Calculated properties

1. α-cristobalite SiO2(101) with 4.9 single Si-OH groups per nm², reaction O-Mn(EtCp)* + NH3 → O-Mn(NH2)* + EtCpH (co-reactant's ligand exchange; following O-H* + Mn(EtCp)2 → O-Mn(EtCp)* + EtCpH; the grafted Mn is bonded to one O and one OH of the surface), 1.63 nm² cell: r²SCAN+rVV10 (remark: not checked against measurements; other bonds change too) reaction energy (from the separated reactants to the separated products) -0.13 eV, reaction energy (from the separated reactants to the adsorbed products, before desorption) -1.07 eV, desorption energy of the gaseous product 0.95 eV
2. SrF2 surface with (111) orientation, reaction Sr(CF3COO)2* → Sr vacancy + Sr(CF3COO)2(g) at a top Sr atom (originally bonded to 7 F), 1.29 nm² cell: rev-vdW-DF2//r²SCAN+rVV10 (remark: not checked against measurements) desorption energy of the etch product 5.40 eV